formula & case & theory & remark & quadrupole coupling C_Q of ¹⁷O [MHz] & field-gradient asymmetry η \\
\hline
amorphous InGaZnO4 (cooled at 3 K/ps) & O atom (bonded to 1 Ga and 3 Zn at 1.83 to 2.30 Å), defect-free, quenched sample 8 & r2SCAN & such values missed their lab check; a learned potential made the glass & 3.05 & 0.46 \\